{"compound": "BaHgNaSb", "space_group": "F-43m, No. 216", "method": "DFT (PBEsol)", "remark": "doubtful", "static dielectric constant": 36.3}
{"compound": "α-Y2Si2O7", "space_group": "P-1", "system": "+1% uniaxial strain along [001], other dimensions held", "method": "DFT (PBEsol)", "static dielectric constant": 13.9}
{"compound": "LaO3Sc", "space_group": "R-3c, No. 167", "system": "in the LaAlO3 lattice", "method": "DFT (PBEsol)", "static dielectric constant": 50.8, "expt.": "unstrained LaO3Sc (Pnma): static permittivity = 30 (298 K)"}
{"compound": "dolomite C2CaMgO6", "space_group": "R-3, No. 148", "system": "under uniaxial strain of +1.6% in the [11-20] direction", "method": "DFT (PBEsol)", "static dielectric constant": 8.0, "expt.": "unstrained C2CaMgO6 (dolomite, R-3): static permittivity = 6.8 (at GHz frequency)"}
{"compound": "C8H7BrSe2", "space_group": "P-1, No. 2", "method": "r²SCAN+D3(BJ)-ATM", "remark": "doubtful", "static dielectric constant": 4.4}
{"compound": "NaInSe2", "space_group": "R-3m", "method": "DFT (PBEsol)", "remark": "doubtful", "static dielectric constant": 17.1}
{"compound": "Cs2O4U", "space_group": "I4/mmm, No. 139", "method": "DFT (r2SCAN)", "static dielectric constant": 11.9}
{"compound": "InAl6BN8", "space_group": "P3m1", "method": "DFT (PBEsol)", "static dielectric constant": 14.7}
{"compound": "GaBN2", "space_group": "P-4m2", "method": "DFT (PBEsol)", "static dielectric constant": 10.6}
{"compound": "Al2CdTe4", "space_group": "P-42m, No. 111", "method": "DFT (PBEsol)", "static dielectric constant": 11.0}
{"compound": "B2CaF2O3", "space_group": "P31m, No. 157", "method": "DFT (PBEsol)", "static dielectric constant": 12.1}
{"compound": "Li2SiTeO6", "space_group": "R3", "method": "DFT (PBEsol)", "static dielectric constant": 10.2}
{"compound": "Ca2HSb", "space_group": "P4/nmm, No. 129", "method": "DFT (PBEsol)", "remark": "doubtful", "static dielectric constant": 17.7}
{"compound": "RbSc2Se4Tl", "space_group": "P-6m2, No. 187", "method": "DFT (PBEsol)", "static dielectric constant": 18.6}
{"compound": "Cu2Mo2O7", "space_group": "P-1, No. 2", "method": "DFT (r2SCAN)", "remark": "doubtful", "static dielectric constant": 19.9}
{"compound": "ClFH4Rb6", "space_group": "C2/m, No. 12", "method": "r²SCAN+D3(BJ)", "static dielectric constant": 7.3}
{"compound": "AsCl6Cs", "space_group": "F-43m, No. 216", "method": "DFT (PBEsol)", "remark": "doubtful", "static dielectric constant": 4.3}
{"compound": "Ba2BiO6Ta", "space_group": "R-3, No. 148", "method": "DFT (PBEsol)", "static dielectric constant": 82.0}
{"compound": "As7B6In", "space_group": "R3, No. 146", "method": "SOGGA", "static dielectric constant": 12.0}
{"compound": "ScAlN2", "space_group": "C2/m", "method": "DFT (PBEsol)", "static dielectric constant": 41.1}
{"compound": "AlLiSe2", "space_group": "I-42d, No. 122", "method": "DFT (PBEsol)", "static dielectric constant": 7.4}
{"compound": "ClCsGeO6", "space_group": "P312, No. 149", "method": "DFT (PBEsol)", "static dielectric constant": 9.5}
{"compound": "Cd2O5U", "space_group": "C2/c, No. 15", "system": "+3% (001) biaxial strain, out-of-plane dimension fixed", "method": "DFT (PBEsol)", "static dielectric constant": 17.3}
{"compound": "Cu3NO3Se", "space_group": "R3c", "method": "DFT (PBEsol)", "remark": "doubtful", "static dielectric constant": 12.5}
{"compound": "CsCdInCl6", "space_group": "P312", "method": "DFT (PBEsol)", "static dielectric constant": 6.5}
{"compound": "TiSiC2", "space_group": "P63mc", "system": "on the lattice of HfSiC2", "method": "DFT (PBEsol)", "remark": "doubtful", "static dielectric constant": 20.8}
{"compound": "Mg2O6ScV", "space_group": "R3, No. 146", "method": "DFT (PBEsol)", "static dielectric constant": 19.5}
{"compound": "CaPbY4O8", "space_group": "F-43m", "method": "DFT (PBEsol)", "static dielectric constant": 14.3}
{"compound": "Be2Cd3SSe4", "space_group": "Imm2", "method": "DFT (PBEsol)", "static dielectric constant": 9.9}
{"compound": "LiMgRbTe2", "space_group": "I-4m2, No. 119", "method": "DFT (PBEsol)", "static dielectric constant": 10.1}
{"compound": "ordered Ta0.5Nb0.5N", "space_group": "Imm2, No. 44", "system": "(001) plane strained biaxially by -2%", "method": "DFT (PBEsol)", "remark": "doubtful", "static dielectric constant": 23.5}
{"compound": "ordered Sc0.25In0.25Al0.5N", "space_group": "P3m1, No. 156", "system": "under uniaxial strain of -2% in the [0001] direction", "method": "DFT (PBEsol)", "static dielectric constant": 11.0}